Formula, Symmetry, Functional, Remark, Average distance from the As site to its 3 nearest neighbors [Å]
LiAsO3 (lithium metaarsenate), R-3c, PBEsol, doubtful, 1.666
AlB4N4As, Cm, rev-vdW-DF2, -, 2.067